Simulation summary

1. ZnRh2Pt (space group I4/mmm, no. 139): DFT-PBEsol electrical resistivity at 300 K 47.5 μΩ·cm
2. Y2In2Se (space group R-3m): DFT (r2SCAN) electrical resistivity at 300 K 36.6 μΩ·cm
3. AlPt2In (space group Cmcm, no. 63): DFT (r2SCAN) electrical resistivity at 300 K 9.8 μΩ·cm
4. VTaP2 (space group Pmc2_1, no. 26): DFT-PBEsol (remark: doubtful) electrical resistivity at 300 K 59.2 μΩ·cm
5. ZrRuAg2 (space group P4/mmm, no. 123): DFT-PBEsol electrical resistivity at 300 K 13.2 μΩ·cm
6. Ti2HfSb (space group P4/mmm, no. 123): DFT-PBEsol electrical resistivity at 300 K 61.7 μΩ·cm
7. YSc2Ni3 (space group P4/mmm, no. 123): DFT (r2SCAN) electrical resistivity at 300 K 12.6 μΩ·cm
8. Sr3CaAu (space group Pm-3m, no. 221): DFT (r2SCAN) electrical resistivity at 300 K 20.8 μΩ·cm
9. InAl3N2As2 (space group P3m1, no. 156), +1% equibiaxial strain in (11-20), other strain components zero: DFT-PBEsol (remark: doubtful) electrical resistivity at 300 K 57.5 μΩ·cm
10. YNi2Cu4 (space group I4/mmm): DFT-PBEsol electrical resistivity at 300 K 12.5 μΩ·cm
11. Ti2VC2Si (space group P6_3mc, no. 186): DFT (r2SCAN) electrical resistivity at 300 K 32.8 μΩ·cm
12. TaPd6Zn (space group P4/mmm): DFT-PBEsol electrical resistivity at 300 K 16.7 μΩ·cm
13. NbWMo2 (space group Imm2, no. 44): DFT (r2SCAN) electrical resistivity at 300 K 4.6 μΩ·cm
14. ScTiAuGa (space group P4mm): DFT (r2SCAN) electrical resistivity at 300 K 40.8 μΩ·cm
15. Ta2MoAlN2 (space group P4/nmm, no. 129): DFT-PBEsol electrical resistivity at 300 K 22.3 μΩ·cm
16. In3P2As (space group P-3m1, no. 164), -0.5% uniaxial deformation along [0001]: DFT (r2SCAN) electrical resistivity at 300 K 43.7 μΩ·cm
17. CdLaCuGa2 (space group I-4m2, no. 119): DFT-PBEsol electrical resistivity at 300 K 15.0 μΩ·cm
18. TiRh2Pd (space group P4/mmm, no. 123): DFT (r2SCAN) electrical resistivity at 300 K 13.7 μΩ·cm
19. Ag3Al (space group Pm-3m, no. 221), using the Ag3In cell parameters: DFT (r2SCAN) electrical resistivity at 300 K 10.7 μΩ·cm [experiment: unstrained Ag3Al (P4332): resistivity = 36.4 μΩ cm (298 K)]
20. Ga2Al2N3P (space group P3m1, no. 156), +0.8% uniaxial deformation along [1-100]: DFT-PBEsol (remark: doubtful) electrical resistivity at 300 K 31.5 μΩ·cm
21. NiNbAl2 (space group P4/mmm): DFT (r2SCAN) electrical resistivity at 300 K 15.8 μΩ·cm
22. Ti4N3 (space group Cmmm, no. 65): DFT-PBEsol electrical resistivity at 300 K 25.5 μΩ·cm
23. W5MoSi2 (space group P-4m2, no. 115), using the V5MoSi2 cell parameters: DFT-PBEsol electrical resistivity at 300 K 8.4 μΩ·cm
24. NbNi (space group P4/mmm, no. 123): DFT-PBEsol electrical resistivity at 300 K 14.3 μΩ·cm [experiment: NbNi (amorphous): resistivity = 195 μΩ cm (metallic glass)]
25. LaCu2Al (space group P6_3/mmc, no. 194): DFT-PBEsol electrical resistivity at 300 K 53.1 μΩ·cm
26. TiGa2Al (space group I-4m2), on the lattice of ZrGa2Al: DFT (r2SCAN) electrical resistivity at 300 K 15.7 μΩ·cm
27. Hf2RuRh (space group P4/mmm, no. 123): DFT-PBEsol electrical resistivity at 300 K 20.2 μΩ·cm
28. HfV3Si2C2 (space group P3m1, no. 156): DFT (r2SCAN) electrical resistivity at 300 K 45.2 μΩ·cm
29. Pd: DFT-PBEsol electrical resistivity at 300 K 8.0 μΩ·cm [experiment: resistivity = 10.7 μΩ cm (99.9% purity)]
30. PtRh2 (space group P-3m1, no. 164): DFT (r2SCAN) electrical resistivity at 300 K 7.7 μΩ·cm
31. BaCaCu (space group I4mm): DFT-PBEsol electrical resistivity at 300 K 43.8 μΩ·cm
32. Ti4Cu (space group I4/mmm, no. 139): DFT-PBEsol electrical resistivity at 300 K 83.0 μΩ·cm